Calculated properties

rock-salt magnesium oxide, Br at the O position (BrO) | DD-RSH-CAM | distance from the Br atom to its nearest neighbour, Mg (charge +1) 2.37 Å | displacement of the Br atom from the lattice site (charge +1) 0.00 Å